compound  case  functional  remark  result
adsorbate-free cubic-phase TaN(100) with structural distortion  N atom (bonded to 2 C and Zr, and to Ta of the surface; N-C 1.47 to 1.48 Å, N-Zr 2.33 Å, N-surface Ta 2.33 Å; one of 2 alike) of intact adsorbed Zr(NEtMe)4, surface coverage 0.65 nm⁻²  r2SCAN ΔSCF on r2SCAN+rVV10 geometries  not checked against measurements; the thin slab distorts; the surface is metastable, as it has a lower form; the slab is probably too thin, so it may be 0.4 eV off  initial-state part of the N 1s shift (relative to N bonded to 2 C and Zr in gaseous Zr(NEtMe)4, after adding the adsorbate-free surface's work function) 1.55 eV
(0001) face of beta-Si$_3$N$_4$ bearing 6.0 NH$_2$ and 6.0 NH species per square nanometre  surface N atom (bonded to H and Si, and to Sb of the adsorbate; accepting an H bond from N, donating an H bond to N; level with the adsorbate-free surface's top heavy atom) beside the adsorbed product of the step N-H* + SbCl3 → N-SbCl2* + HCl, surface coverage 0.67 nm⁻²  r2SCAN ΔSCF on r2SCAN+rVV10 geometries  its lab check passed, but had no case like this; the product may have lower forms  ΔBE_initial(N 1s) vs. substrate peak 1.14 eV
Si0.5Ge0.5(100)-(2×1), with one Cl on each dimer atom  N atom (in FN; bonded to F, and to Si and Ge of the surface) of reacted NF3 (split into FN (on Ge and Si), F (on Si) and F (on Ge)), coverage 0.82 per nm²  r2SCAN ΔSCF on r2SCAN+rVV10 geometries  not checked against measurements; one random arrangement of the alloy; other products may be lower  N 1s initial-state shift vs. N bound to 3 F in NF$_3$(g) -5.31 eV